Sulfur on the selenium site (SSe) in ordered Cd0.2Zn0.8Se0.8S0.2 [Imm2] (Wyckoff position 4d (0, 0.1, 0.28), growth conditions most favorable for the defect) was studied in r2SCAN with HSE06 band edges, where its formation energy with Fermi level at valence band top (charge 0) equals 0.13 eV.
Al on Ca's site in Ca4Al2Si2O11 [C2] (site 4c at 0.24 0.51 0.22, in the growth that favours it most) was studied in r2SCAN with HSE06 band edges, where its formation energy with Fermi level in mid gap equals 1.91 eV.
A configurationally random alloy of ZnSn0.875Si0.125As2 [I-42d] was studied in r2SCAN+rVV10, where its energy of formation equals -0.24 eV/atom.
Within HSE06, a random alloy of Sr3V1.5P0.5O8 [R-3m] is found to have a calculated band gap with spin-orbit coupling of 5.32 eV, a calculated least direct gap of 5.55 eV and a calculated gap bowing of 4.60 eV.
Within r2SCAN with HSE06 band edges, interstitial O in Y2Mo3O12 [P-421m] (in the growth that favours it most) is found to have a formation energy with Fermi level in mid gap of 2.38 eV.
ErPt2Si2 (103) [I4/mmm] (outermost layer Pt, subsurface Si) was studied in r2SCAN, where its outer atoms move out from slab middle (Pt) equals -0.40 Å.
A neutral Co vacancy in Zr4Co4Si7 [I4/mmm] (Co-rich) was studied in r2SCAN, where its defect formation energy equals 1.91 eV.
Within r2SCAN+rVV10 with HSE06 band edges, neodymium substituting for mercury (NdHg) in HgInAsSe [R3m] (optimal growth conditions for forming the defect) is found to have a formation energy with Fermi level at valence band top (charge +1) of 1.09 eV and a formation energy with Fermi level at valence band top (charge 0) of 1.29 eV.
YNi4B (0001) [P6/mmm] (outermost layer YNi2, subsurface 3 Ni and, on the other side, outermost layer 3 Ni, subsurface YB2) was studied in r2SCAN, where its mean surface energy equals 2.04 J/m² and its mean tensile surface stress averaged over directions equals 1.4 N/m.
A neutral oxygen vacancy (VO) in SrY2O4 [Pnma] (Wyckoff 4c, x = 0.37, y = 0.25, z = 0.52, oxygen-rich) was studied in r2SCAN, where its defect formation energy equals 7.06 eV.
Within r2SCAN+rVV10 with HSE06 band edges, sulfur substituting for selenium (SSe) in 2H β-GaSe (optimal growth conditions for forming the defect) is found to have a formation energy with Fermi level at valence band top (charge 0) of 0.05 eV and a formation energy with Fermi level at valence band top (charge -2) of 4.39 eV.
Within HSE06, Gd6MoO12 (0001) [R-3] (outermost layer 3 O, subsurface 3 O and 3 Gd, from the bulk band edges) is found to have an electron affinity of 3.28 eV.